Relaxed structures from a DFT study of the gas-phase insertion WF6 + GeH2 → W(GeH2F)F5

They can include metastable forms and fragments. Learned potentials proposed many of the starting structures.

A free molecule (6 F, 1 Ge, 2 H and 1 W atoms, singlet), relaxed in ωB97X-D3(BJ):
10
pbc="F F F"
W -0.263 1.004 0.342
F -1.706 1.435 1.415
F 0.231 -0.049 1.816
F 0.898 2.223 1.108
F 0.691 1.487 -1.166
F -1.62 0.789 -0.895
F 0.193 -1.488 -2.185
Ge 0.364 -1.385 -0.458
H 1.839 -1.636 -0.133
H -0.626 -2.379 0.156

An intermediate (6 F, 1 Ge, 2 H and 1 W atoms, singlet), relaxed in ωB97X-D3(BJ):
10
pbc="F F F"
W 0.213 0.731 0.539
F 1.684 -0.379 0.715
F 1.305 2.081 1.177
F -0.287 0.484 2.308
F -1.562 1.144 0.255
F 0.472 1.799 -0.992
F -0.741 -1.313 0.61
Ge -0.256 -1.107 -1.167
H 0.731 -2.235 -1.478
H -1.558 -1.204 -1.966

An intermediate (6 F, 1 Ge, 2 H and 1 W atoms, singlet), relaxed in ωB97X-D3(BJ):
10
pbc="F F F"
W 0.605 -0.442 0.06
F 2.231 -1.273 0.316
F 1.741 0.97 0.531
F 0.08 -0.92 1.751
F -1.433 -0.599 -0.255
F 0.574 0.331 -1.6
F 0.313 -2.071 -0.775
Ge -2.021 1.16 0.393
H -0.306 1.08 0.632
H -1.784 1.765 -1.053
